According to rev-vdW-DF2//r2SCAN+rVV10, H2O2 adsorbed on Si0.5Ge0.5(100)-(2×1), with one H on each dimer atom (coverage 0.82 per nm², reacted: split into 2 × OH (on Si), 1 O-O bond opened) (remark: not checked against measurements; one random arrangement of the alloy; other products may be lower) has a reactive adsorption energy from the gas (negative if exothermic) of -4.99 eV. At the ωB97M-V//r2SCAN+rVV10 level, N2O adsorbed on Si(100)-(2×1), with one NH2 and one H on each dimer, and every NH2 on the same side of the row (coverage 0.85 per nm², reacted: split into N2 (unbound) and O (on Si), 1 N-O bond opened) (remark: not checked against measurements; other products may be lower) shows a reactive adsorption energy from the gas (negative if exothermic) of -5.60 eV. At the HSE06-D3//r2SCAN+rVV10 level, N2O on the (101) surface of α-cristobalite SiO2 carrying 4.9 Si–CH3 groups per nm² (coverage 0.61 per nm², reacted: CH3N2O (with CH3 from the surface, on Si)) (remark: not checked against measurements; other products may be lower) shows a reactive adsorption energy from the gas (negative if exothermic) of -0.46 eV. At the HSE06-D3//r2SCAN+rVV10 level, HF on chlorine-terminated monoclinic HfO2(-111) with terminal and bridging Cl densities of 2.3 and 6.9 per nm² (coverage 0.76 per nm², reacted: split into F (on Hf) and H (on Cl), 1 F-H bond opened) (remark: not checked against measurements; other products may be lower) shows a reactive adsorption energy from the gas (negative if exothermic) of -0.60 eV. According to r2SCAN+rVV10, TiBr4 on clean Mo(110) (coverage 0.89 per nm², reacted: split into TiBr2 (on Mo) and 2 × Br (on Mo), 2 Br-Ti bonds opened) (remark: this method missed its lab check; other products may be lower) has a reactive adsorption energy from the gas (negative if exothermic) of -4.87 eV. According to HSE06-D3//r2SCAN+rVV10, H2S on the bare surface of amorphous Al2O3 (coverage 0.90 per nm², reacted: split into SH (on Al) and H (on O), 1 S-H bond opened) (remark: not checked against measurements; one small patch, and a learned potential made the glass; other products may be lower) has a reactive adsorption energy from the gas (negative if exothermic) of -1.84 eV. According to rev-vdW-DF2//r2SCAN+rVV10, Ta(NMe2)5 adsorbed on hydroxylated monoclinic ZrO2(-111), with 4.5 bridging OH per nm² (coverage 0.75 per nm², reacted: TaC10H31N5 (with H from the surface, on O)) (remark: not checked against measurements; other products may be lower) has a reactive adsorption energy from the gas (negative if exothermic) of -1.72 eV. According to vdW-DF2, OH adsorbed on θ-TaN(0001) whose next N layer is fully replaced by NH (coverage 1.12 per nm², reacted: OH2 (with H from the surface, unbound)) (remark: not checked against measurements; an idealized termination; other products may be lower) has a reactive adsorption energy from the gas (negative if exothermic) of -2.41 eV. At the r2SCAN+rVV10 level, HfI4 on the bare CoSi2(111) surface, terminated by a complete Si-Co-Si trilayer (coverage 0.91 per nm², reacted: split into HfI3 (on Co and Si) and I (on Co and Si), 1 Hf-I bond opened) (remark: not checked against measurements; other products may be lower) shows a reactive adsorption energy from the gas (negative if exothermic) of -2.88 eV. At the rev-vdW-DF2 level, SiH4 adsorbed on bare RuO2(110) (coverage 0.85 per nm², reacted: split into SiH2 (on O and Ru), H (on O) and H (on Ru), 2 Si-H bonds opened) (remark: the same calculation in r2SCAN+rVV10 missed its lab check; other products may be lower) shows a reactive adsorption energy from the gas (negative if exothermic) of -3.16 eV. According to ωB97M-V//r2SCAN+rVV10, XeF2 on chlorinated r-TiO2(110) with terminal and bridging Cl densities of 2.6 and 2.6 nm⁻² (coverage 0.87 per nm², reacted: split into Xe (unbound) and 2 × F (on Ti), 2 Xe-F bonds opened) (remark: not checked against measurements; depends on the slab's thickness; other products may be lower) has a reactive adsorption energy from the gas (negative if exothermic) of -4.23 eV. At the vdW-DF2 level, HBr on a (2×2)-O overlayer at fcc hollows on Ir(111), θ_O = 1/4 ML (coverage 0.98 per nm², reacted: split into Br (on Ir) and H (on O), 1 Br-H bond opened) (remark: not checked against measurements; other products may be lower) shows a reactive adsorption energy from the gas (negative if exothermic) of -0.90 eV. According to vdW-DF2, SiHMe3 adsorbed on bare Pt(111) (coverage 0.94 per nm², reacted: split into SiC3H9 (on Pt) and H (on Pt), 1 Si-H bond opened) (remark: the same calculation in r2SCAN+rVV10 missed its lab check; other products may be lower) has a reactive adsorption energy from the gas (negative if exothermic) of -1.31 eV. At the vdW-DF2 level, SiH2(NMe2)2 adsorbed on bare Ru(0001) (coverage 0.99 per nm², reacted: split into SiC4H13N2 (on Ru) and H (on Ru), 1 Si-H bond opened) (remark: the same calculation in r2SCAN+rVV10 missed its lab check; other products may be lower) shows a reactive adsorption energy from the gas (negative if exothermic) of -2.20 eV. According to RPBE, SiH4 adsorbed on bare Ti(0001) (coverage 0.84 per nm², reacted: split into SiH (on Ti) and 3 × H (on Ti), 3 Si-H bonds opened) (remark: the same calculation in r2SCAN+rVV10 missed its lab check; the slab's magnetism is unchecked) has a reactive adsorption energy from the gas (negative if exothermic) of -3.78 eV. According to vdW-DF2, SiH2I2 on the 0.5 ML threefold-O (2×1) precovered W(110) surface (coverage 0.88 per nm², reacted: split into SiH2I (on W) and I (on W), 1 I-Si bond opened) (remark: not checked against measurements; other products may be lower) has a reactive adsorption energy from the gas (negative if exothermic) of -1.21 eV. According to rev-vdW-DF2, diethylzinc on a clean tantalum (110) surface (coverage 0.81 per nm², reacted: split into ZnC2H5 (on Ta) and C2H5 (on Ta), 1 Zn-C bond opened) (remark: the same calculation in r2SCAN+rVV10 missed its lab check; other products may be lower) has a reactive adsorption energy from the gas (negative if exothermic) of -2.66 eV. According to optB88-vdW, Pt(MeCp)Me3 adsorbed on bare C54-TiSi2(001) (coverage 0.64 per nm², reacted: split into PtC3H9 (on Si and Ti) and C6H7 (on Ti), 5 Pt-C bonds opened) (remark: not checked against measurements; the thin slab distorts; the surface is metastable, as it has a lower form; other products may be lower) has a reactive adsorption energy from the gas (negative if exothermic) of -4.90 eV. At the rev-vdW-DF2//r2SCAN+rVV10 level, trisilylamine adsorbed on bare amorphous InGaZnO4 (coverage 0.86 per nm², reacted: split into Si3NH8 (on O and Zn) and H (on Ga), 1 Si-H bond opened) (remark: not checked against measurements; one small patch, and a learned potential made the glass; other products may be lower) shows a reactive adsorption energy from the gas (negative if exothermic) of -2.56 eV. At the r2SCAN+rVV10 level, F2 on clean NiSi(010) (Pnma setting, b the shortest axis) (coverage 0.89 per nm², reacted: split into 2 × F (on Si), 1 F-F bond opened) (remark: not checked against measurements; the thin slab distorts; the surface is metastable, as it has a lower form) shows a reactive adsorption energy from the gas (negative if exothermic) of -9.40 eV. At the HSE06-D3//r2SCAN+rVV10 level, HCl on the bare (110) surface of rutile SnO2 (coverage 0.78 per nm², reacted: split into Cl (on Sn) and H (on O), 1 Cl-H bond opened) (remark: not checked against measurements; depends on the slab's thickness) shows a reactive adsorption energy from the gas (negative if exothermic) of -2.51 eV. At the RPBE-D3//r2SCAN+rVV10 level, OH adsorbed on GaN(0001), with OH on three in four of the top Ga atoms and H2O on the rest (coverage 0.95 per nm², reacted: OH2 (with H from the surface, unbound)) (remark: not checked against measurements; the slab has an unscreened polarization field; the surface is metastable, as it has a lower form; other products may be lower) shows a reactive adsorption energy from the gas (negative if exothermic) of -0.82 eV. At the ωB97M-V//r2SCAN+rVV10 level, AlCl3-adsorbed slab of hydroxylated β-Ga2O3(010) with 5.8 terminal OH and 5.8 bridging OH per nm² (coverage 0.73 per nm², reacted: split into AlCl2 (on O) and Cl (on Ga), 1 Al-Cl bond opened) (remark: not checked against measurements; counts from the monomer, though the vapour can be largely dimers; other products may be lower) shows a reactive adsorption energy from the gas (negative if exothermic) of -3.15 eV. According to ωB97M-V//r2SCAN+rVV10, O2 on Ge(100)-(2×1) bearing an OH–H pair on every dimer in the same-side (non-alternating) arrangement along the row (coverage 0.78 per nm², reacted: 2 of its O on 1 Ge, inserted into a surface bond, and in the surface 1 Ge-Ge bond opened) (remark: not checked against measurements; other products may be lower) has a reactive adsorption energy from the gas (negative if exothermic) of -1.72 eV.